DFT results

Formula	System	Method	Result
bare W(110)	methoxo(methyl)bis(methylcyclopentadienyl)hafnium adsorbed on a full inhibitor layer of 3-hexyne (bound by hexyne → C6H9* + ½ H2; 3.4 per nm²), 1.48 nm² cell	r2SCAN+rVV10	interatomic distance of the closest molecule–inhibitor hydrogen–hydrogen pair 2.23 Å; height of the precursor Hf atom above the topmost heavy atom of the undisturbed layer 3.7 Å; sum of the Bader net atomic charges over the adsorbed molecule 0.01 e
pristine TiN(100)	bis(tert-butylimido)bis(dimethylamido)molybdenum adsorbed on a full inhibitor layer of pyridine (bound by pyridine → C5H4N* + ½ H2; 4.5 per nm²), less one molecule per cell,, 1.78 nm² cell	r2SCAN+rVV10	interatomic distance of the closest molecule–inhibitor hydrogen–hydrogen pair 2.21 Å; height of the precursor Mo atom above the topmost heavy atom of the undisturbed layer 3.4 Å; sum of the Bader net atomic charges over the adsorbed molecule 0.01 e